First-principles data

SnGe₄Pb (space group P2₁, no. 4); r2SCAN meta-GGA; cell volume per atom: 27.5 Å³ per atom
CdSnZn₂O₄ (space group Imm2, no. 44), at 7.5 GPa; PBE+D3(BJ); cell volume per atom: 13.2 Å³ per atom
TiTaSi₄ (space group F222, no. 22); PET-OMat-S (machine-learned potential); cell volume per atom: 14.4 Å³ per atom
Cs₄HfSnCl₁₂ (space group R3̄m, no. 166), -1.5% biaxial strain in the (10-10) plane; DFT-LDA; cell volume per atom: 27.0 Å³ per atom
Re₂S₂SeTe (space group P3m1, no. 156); DFT-LDA; cell volume per atom: 18.7 Å³ per atom
FeCoPtNi (space group Pmmm, no. 47), +1% uniaxial strain along [010]; DFT-LDA; cell volume per atom: 11.6 Å³ per atom
HfTi₃O₈ (space group P2/m, no. 10), +1.2% biaxial strain in the (001) plane; PET-MAD-S 1.6 (machine-learned potential); cell volume per atom: 11.0 Å³ per atom
Pb₂HfTiO₆ (space group Fm3̄m, no. 225); GGA-PBEsol; cell volume per atom: 12.9 Å³ per atom
B₂NSb (space group P3m1, no. 156), -1% biaxial strain in the (0001) plane; r2SCAN meta-GGA; cell volume per atom: 11.9 Å³ per atom
La₂TiInO₆ (space group R3̄, no. 148); GGA-PBEsol; cell volume per atom: 13.0 Å³ per atom
MnGeO₄ (space group Cmmm, no. 65); PET-OMat-S (machine-learned potential); cell volume per atom: 9.7 Å³ per atom
Mg5ZnS6 (space group Cmmm); PBEsol+D3; cell volume per atom: 17.1 Å³ per atom